Crystal & Method & Remark & std. dev. across sites of the relative energy of OH with two neighboring trapped electrons vs. the hydride (charge -1) [eV] \\
\hline
H_i in a-Sn-Zn-O (Sn:Zn = 1:1) & HISS & a learned potential made the glass; not checked against measurements; some of its traps are shallow in r2SCAN, and may ionise in a larger cell & 0.41 \\